DFT results

When a substitutional B at a Si dangling-bond site with two C and one N back bonds near the nitrided SiO$_{2}$/4H-SiC(11$\bar{2}$0) interface (distance 0.7 Å from interface 1 into 4H-SiC) is calculated with r²SCAN (remark: one site in one model; shallow levels aren't counted), the stable net charge throughout the forbidden gap of the 4H polytype of SiC is 0.00 e.